Simulation summary

crystal, symmetry, case, method, EA [eV]
orthorhombic AsBa₂BiCd(100) surface, "Cmc2₁, #36", t_film = 7.1 Å, TASK, 2.12
orthorhombic Cu₂GeS₃(010) surface, "Fdd2, #43", t_film = 11.2 Å, DFT-PBEsol, 4.61
Hf2N2O, P21/m, "(010) surface, 5.1 Å film", BEEF-vdW, 2.87
Hg2Zn2SeTe3, P3m1, "(11-20) surface, 10.9 Å film", EV93, 3.75
Cd6SSe5, P31m, "(10-10) surface, 19.2 Å film", DFT-HSE06, 4.34
tetragonal Br₄Cl₂PdRb₂(101) surface, "I4/mmm, #139", t_film = 17.6 Å, DFT (LDA), 5.60
rhombohedral As₂BaNa₄(112̄0) surface, "R3̄m, #166", t_film = 12.5 Å, DFT-r2SCAN, 2.57
InAl2Sb3, Cc, "(010) surface, 20.0 Å film", HISS+SOC, 3.87